Task: estimate the r²SCAN+rVV10 result for the band of the Si-H stretch of SiH bonded to Ge and two Si (one mode per cell) at the reacting site after the step SiH2Cl2(g) → SiHCl2* + H* (at the two atoms of one dimer (bare Si and bare Ge)) on clean Si(001)-2×1 (2.4 nm² cell) (remark: the product may have lower forms).
Answer: harmonic frequency 2165 1/cm, fundamental frequency in the Morse oscillator model 2085 1/cm and harmonic frequency with H replaced by D 1558 1/cm

Q: What does r²SCAN+rVV10 give for the band of the twist of CH2 bonded to two C (one mode per cell) at the reacting site after the step O-H* + Si(nPr)Cl3 → O-Si(nPr)Cl2* + HCl on α-cristobalite SiO2(101) with 4.9 single silanols per nm² (1.6 nm² cell) (remark: such values missed their lab check in r2SCAN+rVV10; the product may have lower forms)?
A: The harmonic frequency is 1335 1/cm and the harmonic frequency with H replaced by D is 977 1/cm.